{"formula": "ordered Zn0.4Cd0.6Te", "sg": "#119", "xc": "r2SCAN+D3(BJ)", "cell volume per atom [Å3/atom]": 31.9}
{"formula": "As2SeY3", "sg": "#12", "xc": "r²SCAN", "cell volume per atom [Å3/atom]": 24.4}
{"formula": "scandium niobium nitride Sc3NbN4", "sg": "#65", "xc": "HSE06", "cell volume per atom [Å3/atom]": 10.9}
{"formula": "Ag2HgSiS3Se", "sg": "Cm", "xc": "PBEsol+D3", "cell volume per atom [Å3/atom]": 21.6}